Computed values

r2SCAN predicts that monoclinic RuOF3 (No. 9) has a ΔE_f of -1.71 eV/atom.
r2SCAN+U gives MnScO3 (R3) a ΔE_f of -2.91 eV/atom.
r2SCAN predicts that rhombohedral Be2Ti2N3 (No. 166) has a magnetic moment per atom of 0.00 μB/atom.
PBE0 predicts that Mg2B2O5 (P-1) has a magnetic moment per atom of 0.00 μB/atom.
r2SCAN gives tetragonal PaGeTe (No. 139) a mass per unit volume of 9.46 g/cm^3, an energy above the lowest-energy combination of other phases of -74 meV atom⁻¹, a cohesive energy per atom of 5.02 eV/atom and a total density of states (TDOS) at E_F of 0.60 per eV per atom.
PBE gives tetragonal BiPO4 (No. 88) a mass per unit volume of 6.92 g/cm^3, an energy above the lowest-energy combination of other phases of 66 meV atom⁻¹ and a cohesive energy per atom of 4.94 eV/atom. In the lab, BiPO4 (P21/m) shows a density of 6.323 g/cm³.
r2SCAN+rVV10 gives rhombohedral MgCr2VS6 (No. 148) a mass per unit volume of 3.46 g/cm^3, an energy above the lowest-energy combination of other phases of 70 meV atom⁻¹, a cohesive energy per atom of 4.40 eV/atom and a total density of states (TDOS) at E_F of 0.42 per eV per atom.
HSE06 gives rhombohedral ordered Hf1.5Zr1.5N4 (No. 166) a calculated minimum vertical gap between the valence and conduction bands of 1.90 eV.